{"formula": "ordered Si0.5Ge0.5", "sg": "Pmma", "case": "(001) surface, H-capped slab of thickness 5.6 Å", "xc": "PBE", "surface energy referenced to the bulk and molecular H2 [J m-2]": 0.675}